Computed values

We ran HISS on Hf10MoGe5 (Pm) (middle pair) (remark: doubtful: it includes the strain energy of another functional's geometry) and found that its pair association energy (negative favors association) is 0.456 eV.
We ran DFT (LDA) on Zn8BS9 (R3m) (far pair) (remark: doubtful: it includes the strain energy of another functional's geometry) and found that its pair association energy (negative favors association) is -0.254 eV.
We ran DFT (r2SCAN) on In3Ga9Al12Ge2As22 (Cm) (far pair) (remark: doubtful: the reference from which the result counts may be unsound) and found that its pair association energy (negative favors association) is -0.617 eV.
We ran DFT (r2SCAN) on monoclinic Al7Mg4Ge (C2) (dopants on mutually distant sites) (remark: doubtful) and found that its pair association energy (negative favors association) is -0.154 eV.
When orthorhombic Mo2Nb2O9N (Imma) (dopants on mutually distant sites) is calculated with MS-B86bl (remark: doubtful: it includes the strain energy of another functional's geometry), the pair association energy (negative favors association) is -0.084 eV.
When Mg7CdRh4 (Imma) (far pair) is calculated with PET-OMAD-S (machine-learned potential), the pair association energy (negative favors association) is 0.018 eV.
We ran PET-OMAD-S (machine-learned potential) on monoclinic Ru2Ta16C9 (C2/m) (middle impurity pair) and found that its pair association energy (negative favors association) is -0.100 eV.
We ran DFT (PBEsol) on orthorhombic GaCd5Be2Se8 (I222) (dopants on mutually distant sites) (remark: doubtful: the cell, or its vacuum, may be too small for this result) and found that its pair association energy (negative favors association) is -0.181 eV.
When monoclinic Al4Ir7RuTi4 (C2/m) (closely spaced dopants) is calculated with hybrid DFT (HSE06) (remark: doubtful: it includes the strain energy of another functional's geometry), the pair association energy (negative favors association) is 0.104 eV.
When Ga8RhSe7 (P-3m1) (far pair) is calculated with PET-OMat-S (machine-learned potential) (remark: doubtful: it includes the strain energy of another functional's geometry), the pair association energy (negative favors association) is -1.111 eV.
When triclinic BGe5N8 (P1) (dopants on mutually distant sites) is calculated with PET-OMat-S (machine-learned potential), the pair association energy (negative favors association) is 0.560 eV.
We ran PET-OMat-S (machine-learned potential) on monoclinic GaIr8Nb2Y4Si5 (C2) (closely spaced dopants) and found that its pair association energy (negative favors association) is 0.055 eV.
When monoclinic Sn9Cu10Cd2Au3La6 (C2) (middle impurity pair) is calculated with DFT (r2SCAN) (remark: doubtful), the pair association energy (negative favors association) is -0.057 eV.
When monoclinic Al3Ni12V2Zr13 (Pm) (dopants on mutually distant sites) is calculated with SevenNet-0 (machine-learned potential), the pair association energy (negative favors association) is 0.523 eV.
When monoclinic Ga7SeN8 (Cm) (dopants on mutually distant sites) is calculated with DFT (PBEsol), the pair association energy (negative favors association) is -0.604 eV.
We ran DFT (PBEsol) on monoclinic Zn2Al10Ga3P6As9 (Cm) (dopants on mutually distant sites) (remark: doubtful) and found that its pair association energy (negative favors association) is 0.026 eV.
We ran MACE-MPA-0 (machine-learned potential) on monoclinic Al4HgAg7 (C2/m) (dopants on mutually distant sites) and found that its pair association energy (negative favors association) is 0.006 eV.
When triclinic Pd5Na10S9O (P1) (dopants on mutually distant sites) is calculated with DFT (PBEsol) (remark: doubtful: the reference from which the result counts may be unsound), the pair association energy (negative favors association) is -0.095 eV.
When Sb12Se2Te21 (R3) (middle pair) is calculated with DFT (LDA) (remark: doubtful: it includes the strain energy of another functional's geometry), the pair association energy (negative favors association) is -0.339 eV.
When Ga2Al4P5Se (Cm) (far pair) is calculated with DFT (PBEsol), the pair association energy (negative favors association) is 0.124 eV.
We ran r2SCAN+D3(BJ)+SOC on triclinic Cd2Zn25 (P1) (middle impurity pair) (remark: doubtful: it includes the strain energy of another functional's geometry) and found that its pair association energy (negative favors association) is -0.104 eV.
When rhombohedral AgZn8Se9 (R3m) (dopants on mutually distant sites) is calculated with DFT (PBEsol), the pair association energy (negative favors association) is -0.105 eV.
We ran DFT (r2SCAN) on TaTi9Rh6 (Cmmm) (close pair) (remark: doubtful) and found that its pair association energy (negative favors association) is 0.016 eV.
When triclinic Be13AsTe12 (P1) (closely spaced dopants) is calculated with PET-OMat-S+D3(BJ) (machine-learned potential), the pair association energy (negative favors association) is 0.415 eV.